1. BeCdSe₂ in Pmn2₁, #31: GGA-PBEsol static relative permittivity 10.0
2. Ba₄Sr₂Se₃Te₃ in P1̄, #2: GGA-PBEsol static relative permittivity 13.2
3. NaNCO in R3̄, #148: GGA-PBEsol static relative permittivity 3.9
4. K2AlTlI6 in R3: r²SCAN static relative permittivity 10.8
5. CaB2HfO6 in R-3c, -1.2% biaxial strain in the (0001) plane: GGA-PBEsol static relative permittivity 11.1
6. CsNa2BiBr6 in R3: GGA-PBEsol static relative permittivity 8.5
7. Y₂BiSbS₆ in Pm, #6: GGA-PBEsol (remark: doubtful) static relative permittivity 28.7
8. ilmenite-type ZnGeO₃, (0001) biaxial strain, ε = -1.2%: r²SCAN static relative permittivity 13.4
9. NaGaH4 in F-43m: GGA-PBEsol static relative permittivity 16.9
10. KNaYScS₄ in P2/m, #10: r²SCAN+D3(BJ) static relative permittivity 15.3
11. InAl₄PAs₄ in R3m, #160, ε_[0001] = -1.5%, uniaxial: GGA-PBEsol (remark: doubtful) static relative permittivity 12.2
12. Ba2SrPbSe4 in P2/m, +2.25% biaxial strain in the (001) plane, other dimensions held: GGA-PBEsol static relative permittivity 26.7
13. Na₂HgSiSe₄ in I4̄2m, #121: r²SCAN+D3(BJ)-ATM static relative permittivity 10.7
14. Be₄Si₃CN₈ in C2, #5: r²SCAN+D3(BJ) static relative permittivity 8.5
15. tetragonal YNbO₄ in I4₁/a, #88, (001)-plane biaxial strain: +2.4%, cell clamped out of plane: r²SCAN static relative permittivity 18.1
16. In₄S₂Te₃Se in P1, #1: GGA-PBEsol (remark: doubtful) static relative permittivity 14.1